Computed values

Formula & Space group & System & Method & Electron band mass [m_0] & experiment \\
\hline
Ga$_{2}$STe$_{2}$ & No. 44 & - & PBEsol & 0.29 & - \\
SnGeSi2O8 & Pm & on the lattice of TiGeSi2O8 & mTASK & 0.44 & - \\
β-Ge$_{3}$N$_{4}$ & - & - & PBEsol+D3(BJ) & 0.26 & - \\
Fr$_{4}$K$_{2}$ICl$_{5}$ & No. 164 & at p = 2 GPa & r2SCAN & 0.42 & - \\
wurtz-stannite AgCd$_{2}$GaS$_{4}$ & - & under uniaxial strain of -1.2% in the [001] direction & PBEsol+D3(BJ) & 0.13 & - \\
36H-SiC & - & - & HSE06 & 0.48 & SiC (phase not stated): electron mass 0.6 m_e (mean value) \\
Zn$_{2}$OS & No. 59 & - & r2SCAN & 0.25 & - \\
In$_{4}$Bi$_{2}$Se$_{9}$ & No. 2 & - & r2SCAN+D3(BJ) & 0.43 & - \\
PbMg$_{4}$S$_{3}$Se$_{2}$ & No. 44 & fixed PbCd$_{4}$S$_{3}$Se$_{2}$ cell & PBEsol & 1.21 & - \\
InAlSe$_{2}$ & No. 122 & - & r2SCAN & 0.36 & - \\
Al$_{8}$As$_{3}$Sb$_{5}$ & No. 160 & - & PBEsol & 0.10 & - \\
Cd$_{2}$Zn$_{3}$Te$_{2}$O$_{3}$ & No. 1 & - & r2SCAN+D3(BJ)-ATM & 0.10 & - \\